First-principles data

crystal & symmetry & method & result \\
\hline
ScZrC & P2_1/c, monoclinic & DFT (r2SCAN) & ε″ (interband, 3 eV) 6.9; ε″ (interband, 5 eV) 7.6 \\
Ba2GeSi & P21/m & DFT (r2SCAN) & ε″ (interband, 0.5 eV) 14; ε″ (interband, 0.75 eV) 14; ε″ (interband, 1 eV) 15; ε″ (interband, 1.25 eV) 8.5; ε″ (interband, 1.5 eV) 7.7; ε″ (interband, 2 eV) 11 \\